Simulation summary

With B3LYP-D4/C-PCM, we obtain for the second intermediate in the aqueous cleavage of the Ge-O bond of Ge(OH)3-OSiH3 (a cluster model of SiGe's oxide) by oxalic acid (3 further explicit waters, etchant at 1 mol/L, associative path; at this point: adduct) a germanium–oxygen separation along the bond to the leaving group of 1.776 angstrom.

Calculations on the second intermediate in the aqueous cleavage of the Ge-O bond of Ge(OH)F2-OSiH3 (a cluster model of SiGe's oxide) by H2O2 (keeping its O-O bond) (3 further explicit waters, etchant at 1 mol/L, associative path; at this point: adduct) with B3LYP-D4/C-PCM yield a germanium–oxygen separation along the bond to the leaving group of 1.779 angstrom.

Calculations on the fourth first-order saddle point for hydrolytic rupture of the Ge-O bond of the Ge(OH)3-OGe(OH)3 cluster (a model of GeO2) in aqueous solution (4 further explicit waters, in pure water, associative path; at this point: Ge-O breaks) with B3LYP-D4/C-PCM yield a germanium–oxygen separation along the bond to the leaving group of 2.589 angstrom and an imaginary-mode frequency ν_i (magnitude) of 40 1/cm.

Calculations on the third transition state in the aqueous cleavage of the Ge-O bond of Ge(OH)F2-OSiH3 (a cluster model of SiGe's oxide) by acid hydrolysis with H3O⁺ (3 further explicit waters, etchant at 1 mol/L, associative path; at this point: H transfer) with B3LYP-D4/C-PCM yield a germanium–oxygen separation along the bond to the leaving group of 1.922 angstrom and an imaginary-mode frequency ν_i (magnitude) of 421 1/cm.

Calculations on the first transition state in the aqueous cleavage of the Ge-O bond of Ge(OH)3-OSiH3 (a cluster model of SiGe's oxide) by HF2⁻ (1 further explicit water, etchant at 1 mol/L, associative path; at this point: Ge-F forms) with B3LYP-D4/C-PCM yield a germanium–oxygen separation along the bond to the leaving group of 1.797 angstrom, an imaginary-mode frequency ν_i (magnitude) of 96 1/cm, a length of the partially formed Ge-F bond of 2.374 angstrom and a ∠(forming bond, bond to LG) of 173 degrees.

With B3LYP-D4/C-PCM, we obtain for the first intermediate in the aqueous cleavage of the Ge-O bond of Ge(OH)F2-OSiH3 (a cluster model of SiGe's oxide) by HCl (3 further explicit waters, etchant at 1 mol/L, its parts already together, associative path; at this point: adduct) a germanium–oxygen separation along the bond to the leaving group of 1.798 angstrom, a Ge–Cl bond distance (new bond) of 2.192 angstrom and an angle subtended at the central atom by the added group and the leaving group of 119 degrees.

With B3LYP-D4/C-PCM, we obtain for the first intermediate of hydrolysis of the Ge-O bond of the GeO2 cluster model Ge(OH)3-OGe(OH)3 in water (4 further explicit waters, in pure water, associative path; at this point: adduct) a germanium–oxygen separation along the bond to the leaving group of 1.788 angstrom.